At the rev-vdW-DF2 level, Ti2Mo3 [C2/m, monoclinic] shows a density of states within about 0.2 eV of the Fermi level of 1.052 states/eV per atom.